Task: estimate the r2SCAN+rVV10 result for Ni1 Pt1 Te4 (P2/m, no. 10).
Answer: C<sub>11</sub> 54.4 GPa, C<sub>12</sub> 29.5 GPa, C<sub>13</sub> 31.3 GPa, C<sub>22</sub> 150 GPa, C<sub>23</sub> 46.6 GPa and C<sub>33</sub> 157 GPa